First-principles data

Task: estimate the HSE06+D3 result for PS$_{2}$ in C2/m.
Answer: mean distance d$_{avg}$ of the 5 nearest atoms from the P site 2.390 angstrom